First-principles data

With PBE, we obtain for K₂BrI in No. 123 a cell volume per atom of 37 A^3/atom.
With PBE, we obtain for H₂PbCr₂As₂O₁₀ in No. 12 a magnetization M of 0.4 μB/atom.
Calculations on MnFeCo₆ in No. 123 (uniaxial [110] strain of -0.8%) with LDA yield an average strain perpendicular to the loading direction of 0.188 %.
Calculations on PbBi₂TiO₆ in No. 146 with r²SCAN yield a harmonic mean of the directional hole effective masses of 0.916 m_e, a VRH shear modulus G of 12.02 GPa, an aggregate Young's modulus Y (VRH) of 34.43 GPa, a C11 of 162.0 GPa and a C12 of 144.8 GPa.
With LDA, we obtain for CdSeO₄ in No. 216 (P = 1.5 GPa) a theoretical energy gap of 2.5 eV.
Calculations on TaNiSi2 in I4/mmm with PET-OMat-S (machine-learned potential) yield a C44 of 33.13 GPa and a νH of 0.389.
With PBE, we obtain for YLuO₃ in No. 167 (remark: without LO-TO splitting) a highest phonon wavenumber at q = 0 (without LO–TO splitting) of 635 cm⁻¹.
Calculations on Hf₂Zr₂CN₃ in No. 44 (ε_biax = -2% in the (010) plane) with PBE yield a N(E) within ~0.2 eV of EF of 0.253 states/eV per atom.
Calculations on Bi₂O₂Te in No. 139 with PBE+D3(BJ) (remark: doubtful: it includes the strain energy of another functional's geometry) yield a ΔHf of -1.0 eV/atom.
With r2SCAN+D3(BJ), we obtain for SrHgPBr in No. 25 an electron effective mass of 0.29 m_e.
With PBEsol, we obtain for zinc-blende HgSe in F-43m (+4.5% biaxial strain in the (001) plane, other dimensions held) a lowest q = 0 optical phonon frequency ν_opt (minus sign if imaginary) of 95.91 cm⁻¹.
With PBEsol, we obtain for Li3Mn3SbO8 in C2/m (+2.4% biaxial strain in the (001) plane) an a of 10.51 angstrom, a cell length b of 6.291 angstrom, a c-axis lattice parameter of 6.055 angstrom, a density ρ of 4.458 g/cc, a ⟨dNN⟩ of 1.997 angstrom and a shortest O nearest-neighbour distance of 1.951 angstrom.
With r²SCAN, we obtain for Sn₂CGe in No. 187 (remark: doubtful) a ⟨vF⟩ of 5.053 10⁵ m/s.
With PBEsol, we obtain for ScAlSb₂ in No. 123 a density ρ of 5.404 g/cc, a ⟨dNN⟩ of 2.858 angstrom, an a of 4.042 angstrom, a c-axis lattice parameter of 5.931 angstrom and an average Sb-site bond length (6 nearest neighbors) of 2.894 angstrom.
Calculations on TiNiGe in No. 62 (ε_biax = -1.2% in the (010) plane) with PBEsol yield a cell volume per atom of 13 A^3/atom.
With PET-OMat-S (machine-learned potential), we obtain for SrCo₃O₄ in No. 221 a bulk modulus of 131 GPa.